Calculated properties

PBEsol gives huanzalaite (MgWO<sub>4</sub>) (remark: without LO-TO splitting) a highest phonon wavenumber at q = 0 (without LO–TO splitting) of 902 1/cm. In experiments on MgWO4 (P2/c), the highest zone-centre phonon is 916.8 cm⁻¹ (wolframite, highest Raman-active mode (Ag); infrared modes not listed, Raman spectroscopy).
HSE12s gives TiAs (P-6m2) (-3% (0001) biaxial strain) a wavenumber of the lowest-lying optical phonon at the Brillouin zone centre (negative if imaginary) of 258.3 1/cm.
SCAN gives HfAuAl (P-6m2) (remark: doubtful: it includes the strain energy of another functional's geometry) a ΔE relative to F-43m of 61.39 meV atom⁻¹.
r2SCAN+D4 gives Ga<sub>2</sub>BiAsO<sub>8</sub> (Cmmm) an effective mass of electrons of 0.17 mₑ.